Computed values

| compound | system | functional | remark | result |
|---|---|---|---|---|
| amorphous indium gallium zinc oxide with an atomic ratio of In:Ga:Zn = 1:3:2 | Zn atom (bonded to 4 O; 3.76 Å from the defect) at an O vacancy (charge +2; the missing O was bonded to 1 Ga and 2 Zn; nearest metals Zn at 2.4 Å, Zn at 2.6 Å, Ga at 2.8 Å, Ga at 3.4 Å and Ga at 3.4 Å) | r²SCAN | such values missed their lab check; a learned potential made the glass | zinc-67 quadrupolar coupling C_Q 21.6 MHz; EFG tensor asymmetry 0.69 |
| amorphous indium gallium zinc oxide with an atomic ratio of In:Ga:Zn = 4:2:3 | Zn atom (bonded to 4 O at 1.94 to 2.12 Å), quenched structure 2, no defects | r²SCAN | such values missed their lab check; a learned potential made the glass | zinc-67 quadrupolar coupling C_Q 30.0 MHz; EFG tensor asymmetry 0.21 |
| amorphous indium gallium zinc oxide with an atomic ratio of In:Ga:Zn = 1:1:4 | Zn atom (bonded to 4 O; 3.23 Å from the defect) at an O vacancy holding two H (charge 0; as two H on metals; the missing O was bonded to 2 Ga and 1 Zn; nearest metals Zn at 1.9 Å, Ga at 1.9 Å, Ga at 2.1 Å, Ga at 3.0 Å and Ga at 3.1 Å) | HSE06 on r²SCAN geometries | such values missed their lab check; a learned potential made the glass; includes a lasting rearrangement of the glass | zinc-67 quadrupolar coupling C_Q 26.8 MHz |
| low-density amorphous InGaZnO4 (4.75 g/cm³) | Zn atom (bonded to 3 O at 1.86 to 1.97 Å), quenched structure 1, no defects | LAK on r²SCAN geometries | such values missed their lab check; a learned potential made the glass | zinc-67 quadrupolar coupling C_Q 50.7 MHz |
| amorphous indium gallium zinc oxide with an atomic ratio of In:Ga:Zn = 2:1:2 | Zn atom (bonded to 4 O at 1.95 to 2.07 Å), quenched structure 3, no defects | r²SCAN | such values missed their lab check; a learned potential made the glass | zinc-67 quadrupolar coupling C_Q 26.4 MHz; EFG tensor asymmetry 0.34 |
| amorphous indium gallium zinc oxide with an atomic ratio of In:Ga:Zn = 5:1:3 | Zn atom (bonded to 4 O; 3.20 Å from the defect) at an O vacancy holding one H (charge +1; as H on metal; the missing O was bonded to 2 In and 1 Zn; nearest metals In at 2.1 Å, In at 2.1 Å, Zn at 2.2 Å, In at 3.2 Å and Zn at 3.2 Å) | LAK on r²SCAN geometries | such values missed their lab check; a learned potential made the glass | zinc-67 quadrupolar coupling C_Q -16.6 MHz |
| amorphous In-Zn oxide (In:Zn = 1:3) | Zn atom (bonded to 4 O; 3.80 Å from the defect) at interstitial H (charge +1; as a hydroxyl; nearest metals Zn at 2.5 Å, Zn at 2.5 Å, Zn at 2.6 Å, Zn at 2.6 Å and Zn at 2.6 Å) | r²SCAN | such values missed their lab check; a learned potential made the glass; includes a lasting rearrangement of the glass | zinc-67 quadrupolar coupling C_Q -9.9 MHz; EFG tensor asymmetry 0.74 |
| amorphous indium gallium zinc oxide with an atomic ratio of In:Ga:Zn = 2:2:1 | Zn atom (bonded to 3 O; to 4 O without the defect; 3.20 Å from the defect) at interstitial H (charge -1; as a hydroxyl; nearest metals Ga at 2.7 Å, Zn at 2.7 Å, In at 2.9 Å, In at 2.9 Å and In at 3.1 Å) | LAK on r²SCAN geometries | such values missed their lab check; a learned potential made the glass; metals trap two of the electrons, and in HSE06 such forms are almost never as stable as charge +1 | zinc-67 quadrupolar coupling C_Q 19.4 MHz |
| amorphous In-Zn-O with In:Zn = 1:5 | Zn atom (bonded to 5 O; to 4 O without the defect; 2.46 Å from the defect) at an O vacancy holding two H (charge +2; as one H on metal and a hydroxyl; the missing O was bonded to 1 In and 3 Zn; nearest metals Zn at 1.9 Å, Zn at 2.2 Å, In at 2.3 Å, Zn at 2.8 Å and Zn at 3.1 Å) | LAK on r²SCAN geometries | such values missed their lab check; a learned potential made the glass | zinc-67 quadrupolar coupling C_Q 16.4 MHz |
| amorphous indium gallium zinc oxide with an atomic ratio of In:Ga:Zn = 5:1:6 | Zn atom (bonded to 4 O; 3.89 Å from the defect) at an O vacancy (charge 0; the missing O was bonded to 4 In; nearest metals In at 1.5 Å, In at 2.1 Å, In at 2.2 Å, In at 2.6 Å and Zn at 3.7 Å) | r²SCAN | such values missed their lab check; a learned potential made the glass | zinc-67 quadrupolar coupling C_Q 13.0 MHz; EFG tensor asymmetry 0.76 |
| amorphous Ga-Zn-O with Ga:Zn = 2:1 | Zn atom (bonded to 4 O at 1.93 to 2.15 Å), quenched structure 2, no defects | LAK on r²SCAN geometries | such values missed their lab check; a learned potential made the glass | zinc-67 quadrupolar coupling C_Q 25.4 MHz |
| amorphous indium gallium zinc oxide with an atomic ratio of In:Ga:Zn = 3:1:1 | Zn atom (bonded to 4 O at 1.91 to 2.11 Å), quenched structure 4, no defects | HSE06 on r²SCAN geometries | such values missed their lab check; a learned potential made the glass; the sign means little, as η is near 1 | zinc-67 quadrupolar coupling C_Q 17.6 MHz |
| amorphous indium gallium zinc oxide with an atomic ratio of In:Ga:Zn = 1:3:6 | Zn atom (bonded to 5 O; 3.78 Å from the defect) at an O vacancy holding two H (charge +2; as one H on metal and a hydroxyl; the missing O was bonded to 1 In, 1 Ga and 2 Zn; nearest metals Ga at 1.9 Å, Zn at 2.0 Å, Zn at 2.2 Å, In at 3.1 Å and Ga at 3.5 Å) | HSE06 on r²SCAN geometries | such values missed their lab check; a learned potential made the glass | zinc-67 quadrupolar coupling C_Q 9.5 MHz |
| amorphous indium gallium zinc oxide with an atomic ratio of In:Ga:Zn = 1:1:2 | Zn atom (bonded to 4 O; 3.85 Å from the defect) at an O vacancy (charge 0; the missing O was bonded to 1 In, 1 Ga and 1 Zn; nearest metals Ga at 1.4 Å, In at 1.8 Å, Zn at 2.4 Å, Zn at 3.2 Å and Zn at 3.3 Å) | HSE06 on r²SCAN geometries | such values missed their lab check; a learned potential made the glass | zinc-67 quadrupolar coupling C_Q -13.7 MHz |
| amorphous Ga-Zn-O with Ga:Zn = 1:5 | Zn atom (bonded to 4 O; 3.53 Å from the defect) at interstitial H (charge -1; as H on metal; nearest metals Zn at 1.6 Å, Zn at 2.7 Å, Zn at 2.8 Å, Zn at 3.0 Å and Zn at 3.2 Å) | r²SCAN | such values missed their lab check; a learned potential made the glass; usually not the lowest form at this charge; includes a lasting rearrangement of the glass | zinc-67 quadrupolar coupling C_Q 17.2 MHz; EFG tensor asymmetry 0.66 |
| amorphous In-Zn-O with In:Zn = 1:2 | Zn atom (bonded to 5 O; 3.62 Å from the defect) at an O vacancy holding two H (charge 0; as two H on metals; the missing O was bonded to 2 In and 2 Zn; nearest metals Zn at 1.9 Å, In at 2.1 Å, In at 2.2 Å, Zn at 3.0 Å and Zn at 3.3 Å) | HSE06 on r²SCAN geometries | such values missed their lab check; a learned potential made the glass | zinc-67 quadrupolar coupling C_Q 21.6 MHz |